Simulation summary

Task: estimate the rev-vdW-DF2//r2SCAN+rVV10 result for the reaction MoO2Cl2 → MoO2Cl* + Cl* at a full inhibitor layer of 2,2,6,6-tetramethyl-3,5-heptanedione (enol) (bound by Hthd → C11H19O2* + ½ H2; 1.3 per nm²) on clean Mo(110) (slab cell with a surface area of 1.54 nm²) (remark: not checked against measurements).
Answer: reaction energy from the separated reactants to the adsorbed products -4.94 eV

Q: What does rev-vdW-DF2 give for the decomposition of chemisorbed or physisorbed C$_{2}$H$_{5}$ to surface-bound CH$_{3}$CH and H on N/Ti-terminated TiN(100) (remark: not checked against measurements)?
A: The ΔE$_{rxn}$ (species adsorbed separately) is 1.37 eV.

Q: What does r2SCAN+rVV10//rev-vdW-DF2 give for the dissociation of adsorbed AlBr into adsorbed Al and Br on the Al-terminated Al$_{3}$Ti(110) surface (remark: this method puts whole depositions too far uphill)?
A: The ΔE$_{rxn}$ (species adsorbed separately) is 0.28 eV.

Task: estimate the rev-vdW-DF2 result for the reaction of adsorbed HI with adsorbed O to form adsorbed OH and adsorbed I on ruthenium (0001) (remark: not checked against measurements).
Answer: ΔE$_{rxn}$ (species adsorbed separately) -1.69 eV

Task: estimate the rev-vdW-DF2 result for the reaction CHNH* → CH* + NH* on Ir(111) (remark: not checked against measurements).
Answer: ΔE$_{rxn}$ (species adsorbed separately) -0.63 eV

Task: estimate the r2SCAN+rVV10//rev-vdW-DF2 result for the decomposition of chemisorbed or physisorbed AlF$_{2}$I to surface-bound AlFI and F on Al/Ni-terminated NiAl(110) (remark: this method puts whole depositions too far uphill; a bond is so stretched that an adsorbate may be little more than its pieces).
Answer: ΔE$_{rxn}$ (species adsorbed separately) 0.99 eV

Q: What does rev-vdW-DF2 give for the decomposition of chemisorbed or physisorbed RhCl(CO)$_{2}$ to surface-bound Rh(CO)$_{2}$ and Cl on Al/Rh-terminated RhAl(110) (remark: this method puts whole depositions too far uphill)?
A: The ΔE$_{rxn}$ (species adsorbed separately) is -0.73 eV.

Q: What does rev-vdW-DF2 give for scission of surface-bound CH$_{3}$C(CH$_{2}$)NC(CH$_{2}$)N into surface-bound CH$_{3}$CCH$_{2}$ and CH$_{2}$C(N)N on the Ni/Si termination of NiSi(111) (remark: not checked against measurements)?
A: The ΔE$_{rxn}$ (species adsorbed separately) is -0.71 eV.

Q: What does r2SCAN+rVV10 give for the reaction O-H* + O-MoO2Cl* → (O)2MoO2* + HCl (later ligand exchange; following O-H* + MoO2Cl2 → O-MoO2Cl* + HCl; the grafted Mo is bonded to two O of the surface) on hydroxylated monoclinic-phase HfO$_{2}$ ($\bar{1}$11), OH site density 2.3 per nm² terminal plus 2.3 per nm² bridging (lateral cell area of 1.31 nm²) (remark: not checked against measurements)?
A: The reaction energy ΔE$_{r}$ to the isolated products is 1.95 eV, the reaction energy including product desorption, at the best site found is 1.70 eV and the ΔE$_{r}$ to the adsorbed product state, prior to desorption is 2.92 eV.

Task: estimate the RPBE//r2SCAN+rVV10 result for the etch step (*O)3ZrF + HCl(g) → (*O)2ZrClF···*OH (HCl adding across the Zr-O back bond; Zr in place of the reacting Si atom) on hydroxylated (101) face of α-cristobalite (SiO$_{2}$) bearing 4.9 Q³ silanols per nm² (1.63 nm² slab model) (remark: not checked against measurements).
Answer: product energy minus the sum of the isolated reactant energies -0.13 eV and reaction energy E$_{rxn}$ of product formation at the best site located, referenced to infinitely separated reactants -0.50 eV

Task: estimate the RPBE//rev-vdW-DF2 result for the reaction IrH(PF3)3* → IrH(PF3)2* + PF3* on Si-terminated IrSi(011) (axes b < a < c) (remark: this method puts whole depositions too far uphill).
Answer: ΔE$_{rxn}$ (species adsorbed separately) -0.88 eV

Task: estimate the optB88-vdW//rev-vdW-DF2 result for scission of surface-bound CNH$_{2}$ into surface-bound NH$_{2}$ and a carbon adatom on the Al/Sc termination of Al$_{3}$Sc(111) (remark: not checked against measurements; an adsorbed atom has sunk below the surface).
Answer: ΔE$_{rxn}$ (species adsorbed separately) -1.35 eV

Q: What does r2SCAN+rVV10 give for the reaction SiH2Cl* → SiH2* + Cl* (decomposition of an adsorbed fragment; the group's Cl moves to a surface Si atom that is three or more bonds from its site, and its Si atom bonds to a surface Si atom that is two bonds from its site) at the two atoms of one dimer (Si-SiH2Cl and Si-Cl) on otherwise clean Si(001)-2x1 strained in plane by −1.5% (lateral cell area of 2.29 nm²) (remark: not checked against measurements)?
A: The energy of reaction to the product, lowest-energy site found is -0.88 eV.

Q: What does optB88-vdW//rev-vdW-DF2 give for the reaction Mo(C6H6)2* → Mo(cyclo[CCHCHCHCHCH])(C6H6)* + H* on Si-terminated hexagonal MoSi2(10-11) (remark: this method puts whole depositions too far uphill)?
A: The ΔE$_{rxn}$ (species adsorbed separately) is -1.55 eV.

Task: estimate the rev-vdW-DF2 result for the elementary step H$_{2}$O* + Cl* → HCl* + OH* on β-Mo$_{2}$N(001) with mixed Mo/N termination (remark: not checked against measurements).
Answer: ΔE$_{rxn}$ (species adsorbed separately) 1.33 eV

Task: estimate the RPBE//rev-vdW-DF2 result for *CHCHCHCC → *CHCHCH + *C2 on the Al-terminated (100) facet of RuAl (remark: not checked against measurements).
Answer: ΔE$_{rxn}$ (species adsorbed separately) 0.28 eV

Q: What does optB88-vdW//rev-vdW-DF2 give for the H-transfer step from adsorbed CH$_{2}$CH to the Cu(111) surface, CH$_{2}$CH* → CH$_{2}$C* + H* (remark: not checked against measurements)?
A: The ΔE$_{rxn}$ (species adsorbed separately) is 0.36 eV.

Q: What does rev-vdW-DF2 give for the reaction SiF2CH3* → CH3* + SiF2* on Si-terminated CoSi2(111) (remark: not checked against measurements)?
A: The ΔE$_{rxn}$ (species adsorbed separately) is 0.21 eV.

Task: estimate the rev-vdW-DF2 result for C6* (chain) → CCCCC* + C* on Si-terminated TaSi$_{2}$(10$\bar{1}$2) (chain-C6: a chain of bare carbon atoms) (remark: not checked against measurements; the surface itself rearranges).
Answer: ΔE$_{rxn}$ (species adsorbed separately) 0.91 eV

Task: estimate the ωB97M-V//r2SCAN+rVV10 result for the reaction NH2* + H* → NH* + H2(g) (elimination from an adsorbed fragment; the group's H leaves with the other site's H) at two neighbouring top atoms (Ga-NH2 and Ga-H) on GaN(0001) surface with spectator H adatoms away from the reaction site (three-quarters of the surface atoms H-terminated, A = 1.05 nm² per cell) (remark: not checked against measurements; the surface rearranged as it relaxed).
Answer: reaction energy ΔE$_{r}$ to the isolated products 1.58 eV, ΔE$_{r}$ to the adsorbed product state, prior to desorption 1.34 eV and E$_{des}$ of the gaseous product 0.24 eV

Q: What does optB88-vdW//r2SCAN+rVV10 give for the reaction C5H13O2Si* → C3H7* + C2H6O2Si* at a full inhibitor layer of trimethoxy(propyl)silane (bound by Si(nPr)(OMe)3 → SiC5H13O2* + CH2O* + ½ H2; 2.0 per nm²) on clean W(110) (slab cell with a surface area of 1.48 nm²) (remark: r2SCAN+rVV10 missed its lab check on layers' densities and losses; the products may lie far above their lowest places)?
A: The reaction energy to the adsorbed products is 1.13 eV.

Q: What does rev-vdW-DF2 give for Si$_{3}$H$_{8}$(a) → SiH$_{3}$SiHSiH$_{3}$(a) + H(a) on Si-terminated C54-TiSi$_{2}$(111) with 8.8 atoms/nm² of predeposited Si (lateral cell area: 1.36 nm²) (remark: not checked against measurements)?
A: The ΔE$_{rxn}$ (species adsorbed separately) is -0.71 eV.

Task: estimate the rev-vdW-DF2 result for the reaction cyclo[C(CHCH3)CHCHCHCH]* → cyclo[C(CHCH2)CHCHCHCH]* + H* on Al/Ir-terminated IrAl(110) (remark: not checked against measurements).
Answer: ΔE$_{rxn}$ (species adsorbed separately) -0.41 eV

Task: estimate the r2SCAN on r2SCAN+rVV10 geometries result for the reaction B-N + H2 → B-H + H-N of one molecule with one B-N bond in amorphous sp²-bonded BN (lowest found in a search over such bonds) (remark: the same calculation in r2SCAN+rVV10 missed its lab check on reaction energies; the glass is a bond-switching model).
Answer: reaction energy ΔE referenced to the isolated molecule and the bare glass, negative if favorable -2.47 eV

Q: What does r2SCAN+rVV10 give for the reaction HfCl4 → HfCl3* + Cl* on pristine amorphous Al$_{2}$O$_{3}$ (slab cell with a surface area of 1.11 nm²) (remark: not checked against measurements; one patch of a glass that a learned potential made)?
A: The reaction energy from the separated reactants to the adsorbed products is -3.25 eV.

Task: estimate the RPBE//r2SCAN+rVV10 result for the reaction AsH3(g) → AsH2* + H* (dissociative adsorption) at the two atoms of one dimer (bare Si and bare Si) on clean Si(001)-2×1, with one Ga atom just under the site (2.36 nm² cell) (remark: not checked against measurements).
Answer: reaction energy with the separated reactants as the zero of energy, to the product -1.84 eV

Task: estimate the HSE06-D3(BJ)//r2SCAN+rVV10 result for the reaction RuO3(OH)* + H2 → RuHO3* + H2O on Cu2O(100) with 5.6 bridging OH per nm² (a model of copper's native oxide), carrying the product of O-H* + RuO4 → O-RuO3(OH)* (1.43 nm² cell) (remark: not checked against measurements; the precursor's own reaction is doubtful).
Answer: energy of the separated products relative to the separated reactants 0.00 eV

Task: estimate the rev-vdW-DF2 result for the reaction CH3NHC* → CH3NC* + H* on Co(0001) (remark: not checked against measurements).
Answer: ΔE$_{rxn}$ (species adsorbed separately) 0.12 eV

Task: estimate the rev-vdW-DF2 on r2SCAN+rVV10 geometries result for the reaction Si-H + H2 → Si-H + H2 of one molecule with one Si-H bond in hydrogenated amorphous silicon (a-Si:H) containing 10% hydrogen (H$_{12}$Si$_{108}$ supercell) (at a 1.5 Å bond chosen as representative, where the Si under attack has one H neighbor at 1.50 Å and three Si at 2.38, 2.39 and 2.41 Å, and the leaving H is bound to 1 Si) (remark: the same calculation in r2SCAN+rVV10 missed its lab check on reaction energies; a learned potential made the glass; some cells of the glass have a lower form; an exchange, so it measures only a rearrangement of the glass).
Answer: reaction energy ΔE (from the isolated molecule and bare glass, byproduct released as gas, negative if favorable) 0.00 eV

Task: estimate the rev-vdW-DF2 result for the elementary step SiCl$_{2}$N(CH$_{3}$)$_{2}$(ad) → N(CH$_{3}$)$_{2}$(ad) + SiCl$_{2}$(ad) on TiSi(210) terminated by Si atoms (axis order b < c < a) (remark: not checked against measurements).
Answer: ΔE$_{rxn}$ (species adsorbed separately) 0.37 eV

Q: What does rev-vdW-DF2 give for the reaction Ru(CH3C(O)CC(CH3)O)* → Ru* + CH3C(O)CC(CH3)O* on Ru/Si-terminated CsCl-type RuSi(110) (remark: this method puts whole depositions too far uphill)?
A: The ΔE$_{rxn}$ (species adsorbed separately) is 0.54 eV.

Q: What does r2SCAN on r2SCAN+rVV10 geometries give for the reaction B-O + HF → B-F + H-O of one molecule with one B-O bond in Si$_{30}$B$_{8}$O$_{72}$ model of borosilicate glass with four B for every 15 Si (at a representative 1.36 Å B–O bond, attacked B coordinated by 3 O, leaving O by 1 B and 1 Si, B–O–Si angle 145°) (remark: the same calculation in r2SCAN+rVV10 missed its lab check on reaction energies; the glass is a bond-switching model; the attacked bond doesn't fully break)?
A: The reaction energy ΔE referenced to the isolated molecule and the bare glass, negative if favorable is -0.03 eV.